Computed values

* (112̄0)-oriented CaPtGa surface (P6̄m2), 10.7 Å film: PET-MAD-S 1.6 (machine-learned potential) surface energy per unit area 1.11 J m-2
* BaZnO2 (Pna21), (100) surface, 12.6 Å film: PET-OMAD-S (machine-learned potential) surface energy per unit area 0.53 J m-2
* TlMnAsI6 (P312), (11-20) surface, 3.7 Å film: PBEsol surface energy per unit area 0.13 J m-2
* HfTiMoNi (P4mm), (110) surface, 9.0 Å film: PET-OMat-S (machine-learned potential) surface energy per unit area 1.95 J m-2
* (110)-oriented MgHfNi₂Bi₂ surface (I4̄2d), 6.5 Å film: MS1 (remark: doubtful: it includes the strain energy of another functional's geometry) surface energy per unit area 1.28 J m-2
* PdAuSb2 (P-3m1), (10-10) surface, 14.7 Å film: MACE-MPA-0 (machine-learned potential) surface energy per unit area 0.45 J m-2
* Pb2CdSnTe4 (R3m), (11-20) surface, 4.5 Å film: HISS (remark: doubtful: it includes the strain energy of another functional's geometry) surface energy per unit area 0.13 J m-2
* (001)-oriented Au₃Cu surface (Pmmn), 9.8 Å film: PBEsol surface energy per unit area 1.09 J m-2
* GaAl2N3 (C2/m), (100) surface, 18.5 Å film: r2SCAN+D3(BJ) surface energy per unit area 1.65 J m-2
* (100)-oriented SrMn₂C₂ surface (I4/mmm), 7.1 Å film: PBEsol surface energy per unit area 2.04 J m-2
* (101̄0)-oriented CoPdSn₂ surface (P3̄m1), 10.2 Å film: PBEsol surface energy per unit area 1.28 J m-2
* (100)-oriented Pt₄CuAl₃ surface (Fmmm), 9.9 Å film: PET-OMAD-S (machine-learned potential) surface energy per unit area 1.73 J m-2